W(110) (clean surface), surface W atom (bonded to H and 10 W; level with the adsorbate-free surface's top heavy atom; one of 2 alike) beside intact adsorbed HfCp(NMe2)3, adsorbed at a surface density of 0.88 × 10¹⁴ per cm² / RPBE ΔSCF on r2SCAN+rVV10 geometries (remark: its lab check passed, but had no case like this) / W 4f7/2 binding energy (referenced to the Fermi level, calibrated to one measured line): 31.11 eV / W 4f7/2 binding energy shift relative to the substrate peak: -0.29 eV